crystal	space group	theory	result
RaPdH3	I4/mmm	r2SCAN meta-GGA	atomic volume 14.6 Å³/atom
Li-Ga compound LiGa3	#194	r2SCAN meta-GGA	atomic volume 16.3 Å³/atom
In2Te (indium telluride)	#129	DFT (PBEsol)	total magnetic moment per atom 0.00 μB/atom
Rb3Co2H9 (rubidium cobalt hydride)	#12	r2SCAN meta-GGA	total magnetic moment per atom 0.00 μB/atom
LuCuTe2 (lutetium copper telluride)	#160	r2SCAN+rVV10	E_f -0.97 eV/atom
Ta-Tc-Fe-Ru compound TaTcFeRu	#216	r2SCAN meta-GGA	E_f -0.20 eV/atom
Zr2CoIrBi2	P-4m2	r2SCAN+rVV10	hole effective mass in the heaviest direction 0.91 m_e; energy separation to the next band at the valence band maximum 0.00 eV; minimum CB to CB+1 separation ΔE_min around the CBM 0.68 eV; minimum VB1–VB2 splitting over states near the VBM 0.00 eV; averaged effective mass of the heavier carrier type (electron or hole) 1.38 m_e
LiTaMoO6 (lithium tantalum molybdenum oxide)	#146	r2SCAN meta-GGA	calculated Kane energy at the minimum direct band gap 0.05 eV